Computed values

interface of In0.25Ga0.75Sb with GaSb, coherently strained to (001)-oriented GaSb by HSE06+SOC -> electron barrier from the first layer into the second 0.106 eV, hole barrier from the first layer into the second 0.0838 eV, calculated first layer's gap 0.400 eV, calculated second layer's gap 0.589 eV